At the r2SCAN-D4//ωB97X-D3(BJ) level, the gas-phase ion-pair formation e⁻ + BiOF → BiO⁺ + F⁻ + e⁻ (remark: not checked against measurements) shows a thermodynamic threshold energy at 0 K of 8.97 eV.
At the B2GP-PLYP-D3(BJ)//ωB97X-D3(BJ) level, the gas-phase ion-pair formation e⁻ + tBu-amd → CH3C(N)NC(CH3)3⁻ + tBu⁺ + e⁻ (parent molecule: the neutral radical of the N,N'-di-tert-butylacetamidinato ligand) (remark: not checked against measurements) shows a thermodynamic threshold energy at 0 K of 7.48 eV.
According to ωB97M-V//ωB97X-D3(BJ), the gas-phase dissociative ionization e⁻ + GeH2(NMe2)2 → GeH2(NMe2) + NMe2⁺ + 2 e⁻ (remark: not checked against measurements; a ground state's spin is unsure; the ion is taken intact, though it has a lower isomer) has a thermodynamic threshold energy at 0 K of 11.79 eV.
According to r2SCAN-D4//ωB97X-D3(BJ), the electron-induced breakup of a free CH3CHF2 molecule into structurally rearranged CHF2CH2⁺, a neutral hydrogen atom and 2 outgoing electrons (parent molecule: 1,1-difluoroethane) has a thermodynamic threshold energy at 0 K of 11.81 eV.
At the B2GP-PLYP-D3(BJ)//ωB97X-D3(BJ) level, the gas-phase ion-pair formation e⁻ + Mo(NtBu)2(NH2) → Mo(NtBu)(NH2)⁻ + NtBu⁺ (rearranged) + e⁻ (remark: not checked against measurements; spin-contaminated) shows a thermodynamic threshold energy at 0 K of 10.43 eV.
At the ωB97M-V//ωB97X-D3(BJ) level, H⁻ production by DEA to gas-phase IrH2F2 with IrHF2 as the neutral fragment (remark: not checked against measurements) shows a thermodynamic threshold energy at 0 K of 1.77 eV.
At the ωB97M-V//ωB97X-D3(BJ) level, the gas-phase dissociative ionization e⁻ + ZnMe2(py) → ZnMe2 + pyridine⁺ + 2 e⁻ (py: pyridine) (remark: not checked against measurements) shows a thermodynamic threshold energy at 0 K of 9.50 eV.
According to r2SCAN-D4//ωB97X-D3(BJ), the dissociative attachment process e + AsO2F → F + AsO2⁻ in the gas phase (remark: not checked against measurements) has a thermodynamic threshold energy at 0 K of 0.46 eV.
According to B2GP-PLYP-D3(BJ)//ωB97X-D3(BJ), the gas-phase dissociative ionization e⁻ + c-Si6H12 → H11Si6⁺ (SMILES [SiH]1[SiH2][SiH2][SiH2][SiH2][SiH2]1) + H + 2 e⁻ (parent molecule: cyclohexasilane) (remark: not checked against measurements) has a thermodynamic threshold energy at 0 K of 10.00 eV.
According to ωB97M-V//ωB97X-D3(BJ), the dissociative (e,2e) ionization of gas-phase Ge(OH)3 to OH⁺ and neutral Ge(OH)2 (remark: not checked against measurements) has a thermodynamic threshold energy at 0 K of 14.97 eV.
According to B2GP-PLYP-D3(BJ)//ωB97X-D3(BJ), the gas-phase dissociative electron attachment e⁻ + GeBrI2 → GeBrI + I⁻ (remark: not checked against measurements) has a thermodynamic threshold energy at 0 K of -1.88 eV.
At the PBE0-D3(BJ)//ωB97X-D3(BJ) level, O⁻ production by DEA to gas-phase NbO(NH2)3 with Nb(NH2)3 as the neutral fragment (remark: not checked against measurements; a structure keeps a stray imaginary mode) shows a thermodynamic threshold energy at 0 K of 6.35 eV.
According to PBE0-D3(BJ)//ωB97X-D3(BJ), the gas-phase dissociative ionization e⁻ + Ge(NMe2)3 → Ge(NMe2)2 + NMe2⁺ + 2 e⁻ (remark: not checked against measurements; a ground state's spin is unsure; the ion is taken intact, though it has a lower isomer) has a thermodynamic threshold energy at 0 K of 9.74 eV.
At the PBE0-D3(BJ)//ωB97X-D3(BJ) level, the gas-phase dissociative electron attachment e⁻ + GeMe3(NMe2) → GeMe3 + NMe2⁻ (remark: not checked against measurements) shows a thermodynamic threshold energy at 0 K of 2.68 eV.
At the r2SCAN-D4//ωB97X-D3(BJ) level, the reaction AlFBr2(g) + e⁻ → AlFBr⁺(g) + Br⁻(g) + e⁻ (remark: not checked against measurements) shows a thermodynamic threshold energy at 0 K of 9.02 eV.
At the r2SCAN-D4//ωB97X-D3(BJ) level, the gas-phase dissociative electron attachment e⁻ + MoCp2(NH2) → MoCp(NH2)⁻ + Cp (remark: not checked against measurements) shows a thermodynamic threshold energy at 0 K of 3.01 eV.
According to B2GP-PLYP-D3(BJ)//ωB97X-D3(BJ), the gas-phase dissociative ionization e⁻ + V(O)Me → VMe⁺ + O + 2 e⁻ (remark: not checked against measurements; a structure keeps a stray imaginary mode) has a thermodynamic threshold energy at 0 K of 13.25 eV.
According to r2SCAN-D4//ωB97X-D3(BJ), the gas-phase dissociative electron attachment e⁻ + InMe2(OPh) → InMe(OPh) + CH3⁻ (remark: not checked against measurements) has a thermodynamic threshold energy at 0 K of 2.51 eV.
At the PBE0-D3(BJ)//ωB97X-D3(BJ) level, the gas-phase dissociative electron attachment e⁻ + TaEtCl → TaEt + Cl⁻ (remark: not checked against measurements; a ground state's spin is unsure) shows a thermodynamic threshold energy at 0 K of 1.72 eV.
At the ωB97M-V//ωB97X-D3(BJ) level, the ionizing collision of an electron with a free TaO2I molecule producing TaOI + O⁺ + 2e (remark: not checked against measurements; a ground state's spin is unsure) shows a thermodynamic threshold energy at 0 K of 20.73 eV.
According to r2SCAN-D4//ωB97X-D3(BJ), the reaction YI2(g) + e⁻ → YI⁺(g) + I⁻(g) + e⁻ (remark: not checked against measurements) has a thermodynamic threshold energy at 0 K of 6.99 eV.
According to B2GP-PLYP-D3(BJ)//ωB97X-D3(BJ), Br⁻ production by DEA to gas-phase CrOBr2 with CrOBr as the neutral fragment (remark: not checked against measurements; spin-contaminated) has a thermodynamic threshold energy at 0 K of 0.29 eV.
At the ωB97M-V//ωB97X-D3(BJ) level, the gas-phase EI fragmentation pathway AlH3(NH3) + e⁻ → [AlH3]⁺ + NH3 + 2e⁻ (remark: not checked against measurements) shows a thermodynamic threshold energy at 0 K of 11.49 eV.
At the r2SCAN-D4//ωB97X-D3(BJ) level, dissociative electron attachment to gas-phase SnCl2(NH3) producing SnCl2⁻ and NH3 (remark: not checked against measurements) shows a thermodynamic threshold energy at 0 K of -0.72 eV.
At the ωB97M-V//ωB97X-D3(BJ) level, the gas-phase ion-pair formation e⁻ + Ge(OMe)4 → Ge(OMe)3⁻ + OCH3⁺ (rearranged) + e⁻ (remark: not checked against measurements) shows a thermodynamic threshold energy at 0 K of 8.37 eV.
According to B2GP-PLYP-D3(BJ)//ωB97X-D3(BJ), the gas-phase dissociative electron attachment e⁻ + ScMe2(OH) → ScMe(OH)⁻ + CH3 (remark: not checked against measurements) has a thermodynamic threshold energy at 0 K of 2.19 eV.
At the CCSD(T)//ωB97X-D3(BJ) level, the reaction AlFCl(g) + e⁻ → AlCl⁺(g) + F⁻(g) + e⁻ (remark: not checked against measurements) shows a thermodynamic threshold energy at 0 K of 10.54 eV.
At the B2GP-PLYP-D3(BJ)//ωB97X-D3(BJ) level, the gas-phase dissociative ionization e⁻ + InHI → InH + I⁺ + 2 e⁻ (remark: not checked against measurements) shows a thermodynamic threshold energy at 0 K of 11.92 eV.
At the PBE0-D3(BJ)//ωB97X-D3(BJ) level, F⁻ production by DEA to gas-phase BrF5 with BrF4 as the neutral fragment (remark: not checked against measurements) shows a thermodynamic threshold energy at 0 K of -0.96 eV.
According to ωB97M-V//ωB97X-D3(BJ), the gas-phase dissociative electron attachment e⁻ + CF3CH=CHF → CHFCHCF2⁻ + F (parent molecule: (E)-1,3,3,3-tetrafluoropropene) (remark: not checked against measurements) has a thermodynamic threshold energy at 0 K of 4.11 eV.
According to ωB97M-V//ωB97X-D3(BJ), the gas-phase dissociative ionization e⁻ + InBr2 → InBr + Br⁺ + 2 e⁻ (remark: not checked against measurements) has a thermodynamic threshold energy at 0 K of 13.10 eV.
According to r2SCAN-D4//ωB97X-D3(BJ), Br⁻ production by DEA to gas-phase RuOBr2 with RuOBr as the neutral fragment (remark: not checked against measurements; a ground state's spin is unsure) has a thermodynamic threshold energy at 0 K of -0.19 eV.